[r2SCAN] amorphous In-Ga-Zn-O (In:Ga:Zn = 2:3:1), 22 O atoms (those within 4 Å of the defect) at an O vacancy with one H 5.5 Å away (charge +1; as H on metal; the missing O was bonded to 1 In and 2 Ga; the metals nearest to the vacant site are Ga at 1.8 Å, Ga at 2.1 Å, In at 2.3 Å, Ga at 2.8 Å and Ga at 3.3 Å) (remark: not checked against measurements; a learned potential made the glass; without the cell's charged background, about 0.2 eV higher per unit of positive charge): average initial-state O 1s core-level binding energy shift relative to the same atoms in the defect-free structure = 0.11 eV
[r2SCAN+rVV10] sp²-bonded a-BN, reaction B-N + HBr → B-Br + H-N of one molecule with one B-N bond, one bond selected for low E_TS, r = 1.44 Å, CN(attacked B) = 3 N, CN(leaving N) = 3 B, θ(B–N–B) = 106° and 112° relative to the bond (remark: this method missed its lab check on reaction energies; the glass is a bond-switching model; the molecule falls apart with no barrier; the attacked bond doesn't fully break): reaction Gibbs energy at 25 °C and 1 bar partial pressure of each gas = -0.62 eV, reaction Gibbs energy at 400 °C and 1 bar partial pressure of each gas = -0.03 eV, reaction Gibbs energy at 900 °C and 1 bar partial pressure of each gas = 0.73 eV
[DD-r2SCAN] cubic Y2O3 (Ia-3), F on O's site next to Hf on Y's site, in its lowest form at each charge (remark: not checked against measurements): lowest eigenvalue of the elastic dipole tensor in charge state 0 (positive for lattice expansion) = -4.9 eV, middle principal value of the elastic dipole tensor P_ij at q = 0 (positive = expands the crystal) = -1.9 eV, highest principal component of the elastic dipole tensor, P_max (charge state 0, positive for expansion of the host) = -1.2 eV
[PBEsol on rescaled r2SCAN geometries] Al₃Ti (I4/mmm), free-standing [100] nanowire (d = 0.46 nm), tI8 D0₂₂ lattice, 4 atoms per period, as Al₃Ti, at 300 K, current parallel to the wire (remark: not checked against measurements; functionals differ widely on its moments; very sensitive to the Fermi level): relative contribution of the majority spin channel to the total ballistic conductance = 52 %